DFT results

amorphous InGaZnO4, O atom (bonded to 2 In and 1 Ga; 2.96 Å from the defect) at interstitial H (charge -1; as a hydroxyl; nearest metals Ga at 2.4 Å, Ga at 2.5 Å, Ga at 2.7 Å, In at 2.8 Å and Ga at 2.9 Å)
functional: HSE06 on r2SCAN geometries
remark: such values missed their lab check; a learned potential made the glass; it may ionize in a larger cell; metals trap two of the electrons, and in HSE06 such forms are almost never as stable as charge +1
quadrupole coupling C_Q of ¹⁷O: 5.72 MHz